Computed values

## F-43m ZnS(110) on Pnma LaGaO3(001)
r2SCAN+rVV10 results
W_sep: 1.25 J/m²
minimum distance across the interface d_min: 2.01 Å
interfacial dipole energy: 1.16 eV